{"formula": "pristine α-Al2O3(0001)", "case": "ordered monolayer of the phosphonic acid C11H25O4P (R-PO(OH)2 → RPO3H* + H*, R = 11-hydroxyundecyl, H* on a surface anion)", "xc": "rev-vdW-DF2", "remark": "not checked against measurements; a small difference, which magnifies errors; at one density or more, protons moved, so the layer isn't quite the equation's product; at one density or more, includes a rearrangement of the surface", "differential reaction energy per molecule from 2.56 to 3.41 molecules/nm² (negative = favorable) [eV]": -2.4, "differential reaction energy per molecule from 3.41 to 5.11 molecules/nm² (negative = favorable) [eV]": -3.9}
{"formula": "W(110) (clean surface)", "case": "inhibitor layer of 1-octanethiol (bound by OctSH → C8H17S* + ½ H2), 1.48 nm² cell", "xc": "RPBE//r²SCAN+rVV10", "remark": "r2SCAN+rVV10 missed its lab check on layers' densities and losses", "coverage-dependent reaction energy per added molecule (4 to 4.7 molecules per nm²) [eV]": 0.17, "coverage-dependent reaction energy per added molecule (4.7 to 5.4 molecules per nm²) [eV]": 0.58, "coverage-dependent reaction energy per added molecule (5.4 to 6.1 molecules per nm²) [eV]": -0.31, "coverage-dependent reaction energy per added molecule (6.1 to 6.7 molecules per nm²) [eV]": 7.90}
{"formula": "Cu(111) (clean surface)", "case": "inhibitor layer of (dimethylamino)trimethylsilane (bound by SiMe3(NMe2) → SiC5H14N* + ½ H2), 1.48 nm² cell", "xc": "optB88-vdW//r²SCAN+rVV10", "remark": "r2SCAN+rVV10 missed its lab check on layers' densities and losses; this layer may not form", "coverage-dependent reaction energy per added molecule (0 to 0.7 molecules per nm²) [eV]": 0.15, "coverage-dependent reaction energy per added molecule (0.7 to 1.3 molecules per nm²) [eV]": 0.21, "coverage-dependent reaction energy per added molecule (1.3 to 2 molecules per nm²) [eV]": 0.04}
{"formula": "a-SiO2 (4.1 OH/nm²)", "case": "inhibitor layer of FC6H4NH2 (bound by FC6H4NH2 + OH* → C6H5NF* + H2O), 1.45 nm² cell", "xc": "r²SCAN+rVV10", "remark": "this method missed its lab check on layers' densities and losses; one patch of a glass that a learned potential made; the slab has a lower form; this layer may not form", "coverage-dependent reaction energy per added molecule (0 to 0.7 molecules per nm²) [eV]": 0.01, "coverage-dependent reaction energy per added molecule (0.7 to 1.4 molecules per nm²) [eV]": 0.18, "coverage-dependent reaction energy per added molecule (1.4 to 2.1 molecules per nm²) [eV]": 0.09, "coverage-dependent reaction energy per added molecule (2.1 to 2.8 molecules per nm²) [eV]": 0.32}
{"formula": "Ru(0001) (clean surface)", "case": "inhibitor layer of diethyl sulfide (bound by Et2S → C2H5S* + C2H5*), 1.57 nm² cell", "xc": "rev-vdW-DF2//r²SCAN+rVV10", "remark": "r2SCAN+rVV10 missed its lab check on layers' densities and losses; this form may be reached only by further steps", "coverage-dependent reaction energy per added molecule (0 to 0.6 molecules per nm²) [eV]": -2.95, "coverage-dependent reaction energy per added molecule (0.6 to 1.3 molecules per nm²) [eV]": -2.67, "coverage-dependent reaction energy per added molecule (1.3 to 1.9 molecules per nm²) [eV]": -2.60, "coverage-dependent reaction energy per added molecule (1.9 to 2.5 molecules per nm²) [eV]": -2.16, "coverage-dependent reaction energy per added molecule (2.5 to 3.2 molecules per nm²) [eV]": -1.05}
{"formula": "clean monoclinic HfO2(001)", "case": "ordered monolayer of the alcohol C4H10O (R-OH → RO* + H*, R = butyl, H* on a surface anion)", "xc": "optB88-vdW on rev-vdW-DF2 geometries", "remark": "not checked against measurements; a small difference, which magnifies errors", "differential reaction energy per molecule from 2.53 to 3.79 molecules/nm² (negative = favorable) [eV]": -2.4}
{"formula": "anatase-type TiO2 with a clean exposed (101) plane", "case": "ordered monolayer of the phosphonic acid C4H11O3P (R-PO(OH)2 → RPO3H* + H*, R = butyl, H* on a surface anion)", "xc": "r²SCAN+rVV10 on rev-vdW-DF2 geometries", "remark": "not checked against measurements; a small difference, which magnifies errors; at one density or more, protons moved, so the layer isn't quite the equation's product", "differential reaction energy per molecule from 3.45 to 5.17 molecules/nm² (negative = favorable) [eV]": -1.7}
{"formula": "bare TiN(100)", "case": "inhibitor layer of benzenethiol (bound by PhSH → C6H5S* + ½ H2), 1.78 nm² cell", "xc": "RPBE//r²SCAN+rVV10", "remark": "r2SCAN+rVV10 missed its lab check on layers' densities and losses", "coverage-dependent reaction energy per added molecule (0 to 0.6 molecules per nm²) [eV]": -0.44, "coverage-dependent reaction energy per added molecule (0.6 to 1.1 molecules per nm²) [eV]": -0.33, "coverage-dependent reaction energy per added molecule (1.1 to 1.7 molecules per nm²) [eV]": -0.33, "coverage-dependent reaction energy per added molecule (1.7 to 2.2 molecules per nm²) [eV]": -0.37, "coverage-dependent reaction energy per added molecule (2.2 to 2.8 molecules per nm²) [eV]": 0.25, "coverage-dependent reaction energy per added molecule (2.8 to 3.4 molecules per nm²) [eV]": -0.15}
{"formula": "bare monoclinic WO3(001)", "case": "ordered monolayer of the sulfonic acid C6H6O3S (R-SO3H → RSO3* + H*, R = phenyl, H* on a surface anion)", "xc": "BEEF-vdW on rev-vdW-DF2 geometries", "remark": "not checked against measurements; a small difference, which magnifies errors; at one density or more, protons moved, so the layer isn't quite the equation's product", "differential reaction energy per molecule from 1.84 to 3.69 molecules/nm² (negative = favorable) [eV]": -0.9}
{"formula": "adsorbate-free Co(0001) surface", "case": "ordered monolayer of the amine C12H27N (R-NH2 → RNH2*, R = dodecyl)", "xc": "r²SCAN+rVV10 on rev-vdW-DF2 geometries", "remark": "not checked against measurements; a small difference, which magnifies errors", "differential reaction energy per molecule from 3.81 to 4.76 molecules/nm² (negative = favorable) [eV]": -1.3, "differential reaction energy per molecule from 4.76 to 5.44 molecules/nm² (negative = favorable) [eV]": -1.3}
{"formula": "a-Si3N4 with 4.3 F/nm² and 4.3 NH/nm²", "case": "inhibitor layer of aniline (bound by aniline → C6H6N* + H*, opening a bond of the surface), 1.16 nm² cell", "xc": "HSE06-D3(BJ)//r²SCAN+rVV10", "remark": "r2SCAN+rVV10 missed its lab check on layers' densities and losses; one patch of a glass that a learned potential made; the slab has a lower form; this layer may not form", "coverage-dependent reaction energy per added molecule (0 to 0.9 molecules per nm²) [eV]": -1.66, "coverage-dependent reaction energy per added molecule (0.9 to 1.7 molecules per nm²) [eV]": -1.30, "coverage-dependent reaction energy per added molecule (1.7 to 2.6 molecules per nm²) [eV]": -1.16, "coverage-dependent reaction energy per added molecule (2.6 to 3.4 molecules per nm²) [eV]": -0.92, "coverage-dependent reaction energy per added molecule (3.4 to 4.3 molecules per nm²) [eV]": -0.49}
{"formula": "bare Mo(110)", "case": "inhibitor layer of ethanethiol (bound by EtSH → C2H5S* + ½ H2), 1.54 nm² cell", "xc": "r²SCAN+rVV10", "remark": "this method missed its lab check on layers' densities and losses", "coverage-dependent reaction energy per added molecule (0 to 0.7 molecules per nm²) [eV]": -2.87, "coverage-dependent reaction energy per added molecule (0.7 to 1.3 molecules per nm²) [eV]": -2.81, "coverage-dependent reaction energy per added molecule (1.3 to 2.6 molecules per nm²) [eV]": -2.77, "coverage-dependent reaction energy per added molecule (2.6 to 3.3 molecules per nm²) [eV]": -2.63, "coverage-dependent reaction energy per added molecule (3.3 to 4.6 molecules per nm²) [eV]": -2.54, "coverage-dependent reaction energy per added molecule (4.6 to 5.2 molecules per nm²) [eV]": -2.11}